Compound; System; Functional; Result
Co at the Σ7 (21-30)[0001] STGB in hcp Ru; substitutional at Ru site, 3.28 solute atoms/nm²; DFT (r2SCAN); "closest Co-Ru approach 2.35 angstrom; Co solute Bader net charge 0.17 e; normal expansion relative to the clean grain boundary -0.15 angstrom"
Co substituting for Al at the Σ3 (111)[1-10] symmetric tilt grain boundary in CsCl-type RuAl; 3.24 solute atoms per nm²; DFT (r2SCAN); "closest Co-Ru approach 2.51 angstrom; closest Co-Al approach 3.05 angstrom; Co solute Bader net charge 0.32 e; normal expansion relative to the clean grain boundary -0.01 angstrom"